Computed values

When a (11-20) slab of YHfP2 (ca. 8 Å thick, in the ordered crystal's own setting) is calculated with PBEsol, the unit-cell parameter a is 6.556 Å, the lattice constant b is 6.627 Å, the nearest-neighbor distance averaged over all atoms is 2.566 Å and the separation of the outermost nuclei along the surface normal is 5.954 Å.

We ran HSE06 on NiAs-type magnesium telluride and found that its unit-cell parameter a is 4.197 Å and its lattice constant c is 6.838 Å.

We ran r2SCAN+D3(BJ) on Cl replacing Se (next to 3 Zr) in ZrPtSe2Te2 (P3m1) (substituted fraction x = 1/8) and found that its unit-cell parameter a is 3.851 Å, its lattice constant c is 12.06 Å, its average distance from the impurity site to the 3 nearest atoms is 2.712 Å and its relative variation of the volume per atom is 0.441 %.

We ran HSE06 on Sc2Se2Te (Immm) and found that its unit-cell parameter a is 3.970 Å, its lattice constant b is 5.366 Å, its lattice constant c is 12.66 Å, its crystallographic density D_x is 4.622 g/cm³, its nearest-neighbor distance averaged over all atoms is 2.733 Å and its closest atom–atom distance is 2.690 Å.

When MgCd3Zn2O6 (Cm) is calculated with r2SCAN, the unit-cell parameter a is 18.32 Å, the lattice constant b is 3.404 Å and the lattice constant c is 5.313 Å.

When Bi replacing Te (site 3 of 5) in Ga7Te10 (R32) (substituted fraction x = 1/20) is calculated with r2SCAN, the unit-cell parameter a is 14.71 Å, the lattice constant c is 18.03 Å, the average distance from the impurity site to the 2 nearest atoms is 2.726 Å and the relative variation of the volume per atom is 1.660 %.

When Sr replacing Cs in CsMg2Zn2As3 (P-4m2) (substituted fraction x = 1/4) is calculated with r2SCAN, the unit-cell parameter a is 4.311 Å, the lattice constant c is 10.32 Å, the average distance from the impurity site to the 20 nearest atoms is 3.997 Å and the relative variation of the volume per atom is -3.908 %.

We ran PBEsol on a (100) film of CaPdAuGa2 (about 8 Å thick (on the ordered crystal's own axes)) and found that its unit-cell parameter a is 4.178 Å, its lattice constant b is 10.89 Å, its nearest-neighbor distance averaged over all atoms is 2.631 Å and its separation of the outermost nuclei along the surface normal is 6.657 Å.

When Sb replacing Sn (8-fold site) in La2Rh4AgSn3 (C222) (substituted fraction x = 1/9) is calculated with r2SCAN, the unit-cell parameter a is 6.228 Å, the lattice constant b is 6.239 Å, the lattice constant c is 11.04 Å, the average distance from the impurity site to the 8 nearest atoms is 2.919 Å and the relative variation of the volume per atom is 0.057 %.

When a (100) slab of AgBS2 (ca. 13 Å thick, in the ordered crystal's own setting) is calculated with PBEsol, the unit-cell parameter a is 4.598 Å, the lattice constant b is 7.132 Å, the nearest-neighbor distance averaged over all atoms is 1.972 Å and the separation of the outermost nuclei along the surface normal is 11.52 Å.

When B4PAsSb2 (I-42m) is calculated with HSE06, the unit-cell parameter a is 4.924 Å and the lattice constant c is 9.932 Å.

We ran PBEsol on Ni substituting for Pd (site 4 of 4) in LaPd8In2 (P-1) (1 in 24) and found that its unit-cell parameter a is 4.124 Å, its lattice constant b is 6.476 Å, its lattice constant c is 7.474 Å, its average distance from the impurity site to the 12 nearest atoms is 2.841 Å and its relative variation of the volume per atom is -0.533 %.

When Sb replacing Mg in MgZn5SeTe5 (P3m1) (substituted fraction x = 1/4) is calculated with r2SCAN, the unit-cell parameter a is 4.325 Å, the lattice constant c is 21.25 Å, the average distance from the impurity site to the 4 nearest atoms is 2.930 Å and the relative variation of the volume per atom is 1.516 %.

We ran r2SCAN on Rh substituting for Ti in rutile TiO2 (P42/mnm) (1 in 16) and found that its unit-cell parameter a is 4.596 Å, its lattice constant c is 2.959 Å, its average distance from the impurity site to the 6 nearest atoms is 1.985 Å and its relative variation of the volume per atom is 0.143 %.

When Mg replacing Nb in A15 triniobium tin (substituted fraction x = 1/24) is calculated with r2SCAN, the unit-cell parameter a is 5.310 Å, the average distance from the impurity site to the 14 nearest atoms is 3.130 Å and the relative variation of the volume per atom is 0.343 %.

When Bi substituting for P in Mg2PN3 (Cmc21) (1 in 8) is calculated with r2SCAN, the unit-cell parameter a is 9.819 Å, the lattice constant b is 5.669 Å, the lattice constant c is 4.845 Å, the average distance from the impurity site to the 4 nearest atoms is 2.051 Å and the relative variation of the volume per atom is 4.241 %.